Simulation summary

## HCOF⁻ formation by electron attachment to gas-phase CHF2O with loss of a neutral fluorine atom, parent molecule: difluoromethoxy radical
r2SCAN-D4//ωB97X-D3(BJ) results
remark: not checked against measurements
thermodynamic energy threshold E_thr at 0 K: 1.74 eV

## gas-phase ion-pair formation e⁻ + Rh(Me-amd)(C2H4) → Rh(C2H4)⁺ + Me-amd⁻ + e⁻, Me-amd: N,N'-dimethylacetamidinato
ωB97M-V//ωB97X-D3(BJ) results
remark: not checked against measurements
thermodynamic energy threshold E_thr at 0 K: 8.39 eV

## SH⁺ + Sb(SH) + 2e⁻ fragmentation channel of gas-phase Sb(SH)2 under electron impact
CCSD(T)//ωB97X-D3(BJ) results
remark: not checked against measurements
thermodynamic energy threshold E_thr at 0 K: 12.72 eV

## gas-phase dissociative ionization e⁻ + MoCl3(PMe3)2 → MoCl2(PMe3)2⁺ + Cl + 2 e⁻
r2SCAN-D4//ωB97X-D3(BJ) results
remark: not checked against measurements; a ground state's spin is unsure
thermodynamic energy threshold E_thr at 0 K: 9.49 eV

## reaction SiHFI2(g) + e⁻ → SiFI2(g) + H⁻(g)
PBE0-D3(BJ)//ωB97X-D3(BJ) results
remark: not checked against measurements
thermodynamic energy threshold E_thr at 0 K: 2.93 eV

## gas-phase ion-pair dissociation e⁻ + GeFI → GeI⁺ + F⁻ + e⁻
PBE0-D3(BJ)//ωB97X-D3(BJ) results
remark: not checked against measurements
thermodynamic energy threshold E_thr at 0 K: 9.17 eV

## gas-phase dissociative ionization e⁻ + TiCp(OH)3 → Ti(OH)3⁺ + Cp + 2 e⁻
ωB97M-V//ωB97X-D3(BJ) results
remark: not checked against measurements
thermodynamic energy threshold E_thr at 0 K: 10.24 eV

## reaction TiCl2(OH)2(g) + e⁻ → TiCl(OH)2(g) + Cl⁻(g)
ωB97M-V//ωB97X-D3(BJ) results
remark: not checked against measurements
thermodynamic energy threshold E_thr at 0 K: 0.28 eV

## gas-phase ion-pair dissociation e⁻ + Nb(O)H3 → NbH3⁺ + O⁻ + e⁻
ωB97M-V//ωB97X-D3(BJ) results
remark: not checked against measurements; unsure, as CCSD(T) disagrees
thermodynamic energy threshold E_thr at 0 K: 14.31 eV

## gas-phase dissociative electron attachment e⁻ + SiEtF3 → SiEtF2 + F⁻
PBE0-D3(BJ)//ωB97X-D3(BJ) results
remark: not checked against measurements
thermodynamic energy threshold E_thr at 0 K: 3.54 eV

## gas-phase dissociative ionization e⁻ + Si2Me6 → SiMe2(SiMe3)⁺ + CH3 + 2 e⁻
B2GP-PLYP-D3(BJ)//ωB97X-D3(BJ) results
remark: not checked against measurements
thermodynamic energy threshold E_thr at 0 K: 9.69 eV

## the gas-phase dissociative electron attachment e⁻ + AsMe3 → AsMe2 + CH3⁻
PBE0-D3(BJ)//ωB97X-D3(BJ) results
remark: not checked against measurements
thermodynamic energy threshold E_thr at 0 K: 2.76 eV

## dissociative ionization of gaseous CoOF2 into CoF2 + O⁺ + 2 e⁻ by electron impact
PBE0-D3(BJ)//ωB97X-D3(BJ) results
remark: not checked against measurements
thermodynamic energy threshold E_thr at 0 K: 15.51 eV

## reaction MoO2Cl2(g) + e⁻ → MoO2Cl(g) + Cl⁻(g)
B2GP-PLYP-D3(BJ)//ωB97X-D3(BJ) results
remark: not checked against measurements
thermodynamic energy threshold E_thr at 0 K: 0.85 eV

## gas-phase dissociative ionization e⁻ + MoO2Cl(NEtMe) → MoO2Cl⁺ + NEtMe + 2 e⁻
PBE0-D3(BJ)//ωB97X-D3(BJ) results
remark: not checked against measurements
thermodynamic energy threshold E_thr at 0 K: 12.95 eV

## the gas-phase dissociative ionization e⁻ + AsHI → AsH + I⁺ + 2 e⁻
ωB97M-V//ωB97X-D3(BJ) results
remark: not checked against measurements
thermodynamic energy threshold E_thr at 0 K: 12.30 eV